According to PBE0-D3(BJ)/SMD//B3LYP-D4, the oxidation of the Ge–Si bond in Ge(SiH$_3$)$_2$(OH)-SiH$_3$ (a cluster model of SiGe) by aqueous H$_2$O$_2$ in the presence of F⁻ (3 further explicit waters, etchant at 1 mol/L, its parts already together, multistep oxidation) (remark: this method missed its lab check) has a Gibbs energy of the fourth intermediate relative to the separated reactants (with the bond broken and nothing in its place, 25 °C) of 42.3 kJ/mol, a Gibbs energy of the fifth transition state relative to the separated reactants (Ge-O forms, O-O breaks and 3 H transfers, 25 °C) of 65.2 kJ/mol and a Gibbs energy of the product complex relative to the separated reactants (25 °C) of -403.4 kJ/mol.

According to PBE0-D3(BJ)/SMD//B3LYP-D4, aqueous hydrolysis of the silicon–nitrogen bond by H2O in silicon nitride modeled as the Si(NHSiH$_3$)(NH$_2$)$_2$-NHSiH$_3$ cluster (3 further explicit waters, in pure water, associative path) (remark: this method missed its lab check) has a Gibbs energy of the fourth intermediate relative to the separated reactants (adduct, 25 °C) of 11.2 kJ/mol and a Gibbs energy of the fifth intermediate relative to the separated reactants (adduct, 25 °C) of 14.0 kJ/mol.